{"formula": "SrAg8Ga4", "sg": "C2/m, monoclinic", "xc": "r²SCAN", "electronic DOS in a window of about ±0.4 eV centered on the Fermi energy [states/eV per atom]": 0.290}
{"formula": "Ca3Ni4Si4N3", "sg": "I4/mmm, tetragonal", "case": "Al dopant on a Si site (Al_{Si}) (site 1 of 2), 12.5% Al", "xc": "PBEsol", "electronic DOS in a window of about ±0.4 eV centered on the Fermi energy [states/eV per atom]": 0.261}
{"formula": "ordered Ba0.2Ca0.8Pd", "sg": "P4/mmm, tetragonal", "case": "Au dopant on a Pd site (Au_{Pd}) (13-fold site), 1 in 20", "xc": "r²SCAN", "electronic DOS in a window of about ±0.4 eV centered on the Fermi energy [states/eV per atom]": 0.302}
{"formula": "Sc12TiIn3", "sg": "P4/mmm, tetragonal", "xc": "BEEF-vdW", "electronic DOS in a window of about ±0.4 eV centered on the Fermi energy [states/eV per atom]": 1.457}
{"formula": "C14 Laves phase ScTc2", "sg": "P63/mmc, hexagonal", "xc": "SCAN+rVV10", "electronic DOS in a window of about ±0.4 eV centered on the Fermi energy [states/eV per atom]": 0.836}
{"formula": "MAX-phase Zr2InN", "case": "Si dopant on an In site (Si_{In}), 1 in 8", "xc": "HSE06", "electronic DOS in a window of about ±0.4 eV centered on the Fermi energy [states/eV per atom]": 0.320}
{"formula": "Ti5Ge3", "sg": "P-31m, trigonal", "xc": "vdW-DF3-opt1", "electronic DOS in a window of about ±0.4 eV centered on the Fermi energy [states/eV per atom]": 0.775}
{"formula": "Ti8Sn", "sg": "I4/mmm, tetragonal", "case": "neutral Ti-site vacancy (V_{Ti}) (next to 1 Sn and 11 Ti), 27-atom cell", "xc": "r2SCAN+SOC", "electronic DOS in a window of about ±0.4 eV centered on the Fermi energy [states/eV per atom]": 1.247}
{"formula": "MgNiSi", "sg": "I4/mmm, tetragonal", "case": "neutral Si-site vacancy (V_{Si}), 30-atom cell", "xc": "HSE06", "electronic DOS in a window of about ±0.4 eV centered on the Fermi energy [states/eV per atom]": 0.326}
{"formula": "Y3ZrRh4", "sg": "P4/mmm, tetragonal", "case": "Sr dopant on an Y site (Sr_{Y}) (14-fold site), 1 in 12", "xc": "r2SCAN+rVV10+SOC", "electronic DOS in a window of about ±0.4 eV centered on the Fermi energy [states/eV per atom]": 0.515}
{"formula": "BaMgAg", "sg": "I4/mmm, tetragonal", "case": "neutral Mg-site vacancy (V_{Mg}), 30-atom cell", "xc": "r2SCAN+SOC", "electronic DOS in a window of about ±0.4 eV centered on the Fermi energy [states/eV per atom]": 0.706}
{"formula": "AuAg2In", "sg": "I-4m2, tetragonal", "xc": "r²SCAN", "electronic DOS in a window of about ±0.4 eV centered on the Fermi energy [states/eV per atom]": 0.288}